At the DFT-r2SCAN level, orthorhombic SnW4V4 (space group Imm2, orthorhombic) shows a calculated band gap of 0.00 eV.
At the DFT-HSE06 level, monoclinic InBNP (space group C2/m, monoclinic) shows a calculated band gap of 1.83 eV.